Calculated properties

At the HSE06 level, praseodymium vanadium oxide (PrVO3) (#62) shows a ρ of 6.67 g/cm3 and an energy above the lowest-energy combination of other phases of -99 meV/atom. When it is measured, the density is 6.759 g/cm³ (perovskite, from unit-cell volume).
According to r2SCAN, against HSE06's band edges, Al(i) in CoSb2-type IrN2 has a depth of the deepest CTL from the closest band edge of 0.54 eV.
According to r²SCAN, barium thulium gallium selenide (Ba2TmGaSe5) (#36) has a ρ of 5.71 g/cm3 and an energy above the lowest-energy combination of other phases of 7 meV/atom.
According to r²SCAN, the Mg-Ir-Ga compound MgIr6Ga5 (#65) has a ρ of 15.22 g/cm3, an energy above the lowest-energy combination of other phases of -7 meV/atom, a cohesive energy Ec of 5.38 eV per atom and a D(EF) of 0.12 per eV per atom.
According to r²SCAN, the Fe-Ga-Al compound Fe3GaAl2 (#47) has a modulus of rigidity (G) of 83 GPa and an E of 208 GPa.
At the r²SCAN level, the Y-Pt-Sn compound Y2PtSn (#11) shows a modulus of rigidity (G) of 39 GPa and an E of 102 GPa.
At the HSE06 level, Cu2MgSiTeSe3 (#8) shows a theoretical min. direct gap of 1.82 eV.
According to HSE06, CaPtO3 (Cmcm) has a theoretical band gap of 3.11 eV.
At the an optimally tuned hybrid (PBE-based, with a spin-orbit correction) level, benitoite-type BaSi4O9 shows a theoretical direct–fundamental bandgap difference (optimally tuned hybrid functional) of 0.21 eV.
According to r2SCAN+rVV10, the (100) surface of CaLa2Se4 (I-42d) has a surface energy of 0.76 J/m².
According to DD-r2SCANH with spin-orbit coupling, strontium cerium oxide (SrCeO3) (#148) has an offset of the lowest direct gap above the band gap computed with DD-r²SCANH of 0.02 eV.
According to r²SCAN, rutile-type RuO2 has an elongation of the crystal's equilibrium form of 1.19, an ECS flatness of 1, a surface area fraction of the dominant form on the equilibrium crystal shape of 55.3 %, a Wulff-shape surface energy Σγ_hkl A_hkl/ΣA_hkl of 1.41 J/m², a ΔEf (5 nm particle) of -1.069 eV per atom and an ECS sphericity of 0.89.
According to r2SCAN+rVV10, CuC6N4H6 (#14) has a B0 of 19 GPa.
According to HSE06, Hg3Cd8NbSe12 (P1) has a theoretical band gap of 0.00 eV.
At the r2SCAN+rVV10 level, Rb2AgAu3I8 (C2/c) shows a total magnetic moment per atom of 0.00 μB/atom.
According to r²SCAN, β-Mn-type W3Al2C has a V/N of 13.4 Å³ per atom.
At the r²SCAN level, the (010) surface plane of holmium magnesium titanium oxide (Ho2MgTiO6) (#14) shows a surface energy of 1.47 J/m².
At the r²SCAN level, V(O)^0 in Cd3SiO5 (#129) shows a vacancy-induced change in total magnetic moment of 0.00 μ_B.
According to HSE06, the Sr-Ca-Pb compound SrCaPb (#62) has a theoretical band gap of 0.65 eV.
According to r²SCAN, the Li-Bi compound Li5Bi (#166) has a B0 of 21 GPa.
According to r2SCAN+rVV10, strontium vanadium oxide (SrV2O5) (#59) has a total magnetic moment per atom of 0.00 μB/atom.
At the r²SCAN level, uranium molybdenum silicide (UMoSi) (#62) shows a formation energy from the elements of -0.40 eV per atom.
According to r2SCAN+rVV10, the (101) surface plane of Ag2Ga2SeS3 (#5) has a surface energy of 0.60 J/m².
According to the study of a defect (r2SCAN, against HSE06's band edges, with one trapped carrier's self-interaction removed), B(Si) in GeSiO4 (#152) has a defect formation enthalpy at mid-gap EF under the growth conditions most favourable to the defect of 1.05 eV.